At the r2SCAN+U+rVV10 level, Cs2MnBr4Cl2 [I4/mmm, No. 139] shows a principal component of the electric field gradient at the chlorine site of 18.9 ×10²¹ V/m², an EFG asymmetry (Cl) of 0.00, a Cl quadrupolar coupling magnitude of 37.4 MHz and a Cl NQR frequency ν_NQR (highest line) of 18.7 MHz.

According to r2SCAN+rVV10, Ba2SnBi2 [Cmc2_1, No. 36] has a principal component of the electric field gradient at the tin site of -13.5 ×10²¹ V/m² and an EFG asymmetry (Sn) of 0.04.

At the r²SCAN level, Ti3PdAl2 [Cmmm, No. 65] shows a principal component of the electric field gradient at the palladium site of -8.46 ×10²¹ V/m², an EFG asymmetry (Pd) of 0.38, a Pd quadrupolar coupling magnitude of 135 MHz, a Pd NQR frequency ν_NQR (highest line) of 39.4 MHz, a principal component of the electric field gradient at the aluminum site of -2.19 ×10²¹ V/m² and an EFG asymmetry (Al) of 0.00.

According to r²SCAN, Ba3Co4Ga4 [I-42m, No. 121] has a principal component of the electric field gradient at the cobalt site of -0.89 ×10²¹ V/m², an EFG asymmetry (Co) of 0.71, a Co quadrupolar coupling magnitude of 9.02 MHz, a Co NQR frequency ν_NQR (highest line) of 1.83 MHz, a principal component of the electric field gradient at the gallium site of -10.1 ×10²¹ V/m² and an EFG asymmetry (Ga) of 0.09.